DFT results

Cs3PtP2 (space group C2/c) by r2SCAN+rVV10 => ε_2^inter(0.5 eV) 3.1, ε_2^inter(0.75 eV) 0.64, ε_2^inter(1 eV) 0.82, ε_2^inter(1.25 eV) 1.7, ε_2^inter(1.5 eV) 4.0, ε_2^inter(2 eV) 6.1
Ag1 Ca1 Y2 (space group P4mm, No. 99) by DFT (r2SCAN) => ε_2^inter(0.5 eV) 49, ε_2^inter(0.75 eV) 43, ε_2^inter(1 eV) 29, ε_2^inter(1.25 eV) 24, ε_2^inter(1.5 eV) 18, ε_2^inter(2 eV) 13
Au7 Sb1 (space group C2/m, No. 12) by DFT (r2SCAN) => ε_2^inter(3 eV) 9.6, ε_2^inter(5 eV) 5.5
Ba2 Pt1 Sn2 (space group C2/m, No. 12) by DFT (r2SCAN) => ε_2^inter(3 eV) 9.1, ε_2^inter(5 eV) 6.0